Computed values

diffusion of the Si vacancy along the (011) twin boundary in C54 TiSi2 (with a the shortest axis and c the longest) was studied in r2SCAN (remark: not checked against measurements), where its migration energy along [100] equals 0.62 eV, its migration energy along [01-1] equals 0.77 eV, its migration barrier along the easiest direction, referenced to bulk equals 0.23 eV and its migration barrier in the easiest direction minus the bulk's, plus the segregation energy equals -0.14 eV.